Q: What does r2SCAN meta-GGA give for VCoB [Pmma]?
A: The magnetic moment is 0.51 μB/atom.

Q: What does r²SCAN+U give for LiCaMoF6 [P42nm]?
A: The magnetic moment is 0.33 μB/atom.